Simulation summary

Compound  Space group  System  Theory  Result  measured
LiPb7Sn8Te16  Cm, No. 8  -  HSEsol  calculated bandgap energy 0.00 eV  -
Ti4MoGe3  P6322  -  r2SCAN  mean atomic volume 15.9 Å3/atom  -
Ga2SnO4  Ama2  interstitial H  the study of a defect in DD-RSH-CAM (with r2SCAN's lattice and size correction)  E_C − E_D (DD-RSH-CAM) 1.72 eV; acceptor charge transition level (CTL) of the defect above E_V in DD-RSH-CAM 3.50 eV; deepest defect level from the nearest band edge (DD-RSH-CAM) 1.72 eV; DD-RSH-CAM formation energy of H_i⁺ at the VBM referenced to H2 gas -1.90 eV  -
L12 FeNi3  Pm-3m  (111) surface  r2SCAN  surface energy σ 2.26 J m-2  -
CdBeSe2  P-4m2, No. 115  -  HISS  calculated bandgap energy E_g from HISS 2.94 eV; calculated E_g^dir − E_g (HISS) 0.00 eV  -
Zr3Al3C5  P63/mmc  -  r2SCAN  density ρ 5.14 g cm⁻³; energy relative to competing phases -3 meV/atom; cohesive energy E_c 6.68 eV/atom; DOS at the Fermi level 0.08 per eV per atom  density 5.02 g/cm³ (ceramic)
Fe5Ni3  P4/mmm, No. 123  elements: metals  r2SCAN  minimum anti-site pair energy 0.35 eV  -
ZrTiN  Pmmn, No. 59  H interstitial  r2SCAN  binding energy for single-H insertion 0.87 eV; ΔV_rel(H_i) 1.0 Å3; change in total magnetic moment of the cell on adding one H atom 0.00 μ_B  -
Ni2SbAsO6  P-1, No. 2  -  r2SCAN+U+rVV10  ΔE_f -1.30 eV/atom  -
ThCoSi2  Cmcm, No. 63  -  r2SCAN  magnetic moment per atom 0.00 μB/atom  -
LaInO  P4/nmm  -  r2SCAN  density ρ 6.25 g cm⁻³; energy relative to competing phases 23 meV/atom; cohesive energy E_c 5.34 eV/atom; DOS at the Fermi level 0.48 per eV per atom  -
Ti7V16SiO56  R-3, No. 148  -  r2SCAN  density ρ 2.85 g cm⁻³; energy relative to competing phases 8 meV/atom; cohesive energy E_c 6.12 eV/atom  -
ScTa4C4 (001)  I4/m, No. 87  -  r2SCAN  surface energy σ 2.03 J m-2  -
perovskite HoGaO3 (001)  -  -  PBEsol  surface energy σ 1.48 J m-2  -
lithium niobite  P6_3/mmc, No. 194  -  HSE06  calculated E_g^dir 2.40 eV  -
Ni7Si16As  Fm-3m  -  r2SCAN  ΔE_f -0.16 eV/atom  -